OFR2 predicts that ordered Ta0.8Nb0.2 (R-3m) has a volume of 17.8 Å³/atom.
r²SCAN predicts that TaRhZn2 (P4mm) has a density of 11.66 g/cm³, a mean distance to the nearest neighbour of 2.635 Å, a lattice constant a of 2.984 Å, a lattice constant c of 6.632 Å and a mean distance from the Rh site to its 12 nearest neighbours of 2.763 Å.